compound & space group & case & functional & remark & surface energy σ [J/m2] \\
\hline
LaI$_{2}$Cl(011) surface & Cmcm & - & r2SCAN+rVV10 & perhaps lowered by a distortion & 0.21 \\
Zr$_{6}$CuAu$_{2}$ intermetallic & P-62m & (21-31) surface plane & r2SCAN & - & 1.69 \\
niobium osmium nitride Nb$_{3}$OsN & Im-3 & (100) surface plane & r2SCAN & - & 2.27 \\
TiPd$_{4}$Zn$_{3}$ intermetallic & I4/mmm & (112) surface plane & r2SCAN & - & 1.70 \\
zirconium silicide Zr$_{2}$Si$_{3}$ & Pmmn & (001) surface plane & PBEsol & - & 1.71 \\
CaTiN2 & P4/nmm & (100) surface & r2SCAN & - & 1.28 \\
technetium phosphide Tc$_{2}$P & Pnma & (013) surface plane & r2SCAN & - & 2.12 \\
calcium palladium boride Ca$_{2}$Pd$_{6}$B & Fm-3m & (100) surface plane & PBEsol & - & 1.59 \\
Ca$_{4}$PrTb$_{3}$Al$_{4}$Te$_{16}$(100) surface & P1 & - & r2SCAN+rVV10 & - & 0.59 \\
barium silver silicide Ba$_{2}$AgSi$_{3}$ & Fddd & (112) surface plane & r2SCAN & - & 0.74 \\
TaNb2Bi & P4/nmm & (001) surface & r2SCAN+rVV10 & - & 0.30 \\
NiPd7In2Al2 & Pm & (100) surface, no spin & r2SCAN+rVV10 & - & 1.78 \\
ordered MgTe$_{0.5}$S$_{0.5}$(110) surface & Pna2$_{1}$ & - & r2SCAN+rVV10 & - & 0.55 \\
PbBAsO$_{5}$(10-10) surface & P3$_{1}$ & - & r2SCAN & - & 0.42 \\
BaPbSe2 & Fd-3m & (210) surface & r2SCAN & - & 0.36 \\
scandium molybdenum oxide Sc$_{3}$MoO$_{6}$ & R-3 & (21-31) surface plane & r2SCAN+U & - & 1.45 \\
strontium carbide Sr$_{2}$C$_{3}$ & C2/m & (11-1) surface plane & r2SCAN+rVV10 & - & 1.00 \\
ThTiN2 & Pnma & (111) surface & r2SCAN & - & 1.67 \\
Ca$_{2}$LaYGa$_{2}$O$_{8}$(001) surface & Pmc2$_{1}$ & - & r2SCAN & - & 1.36 \\
actinium silicide AcSi$_{3}$ & R-3m & (0001) surface plane & r2SCAN & - & 0.33 \\
TaWPt$_{2}$ intermetallic & P4/mmm & (212) surface plane & r2SCAN & - & 2.72 \\
SnSi$_{2}$O$_{6}$(001) surface & P-1 & - & r2SCAN+rVV10 & - & 0.13 \\
Fe$_{6}$Ga intermetallic & R-3m & (0001) surface plane & r2SCAN & - & 2.24 \\
Pt$_{8}$Zn intermetallic & P-3m1 & (10-13) surface plane & r2SCAN & - & 1.79 \\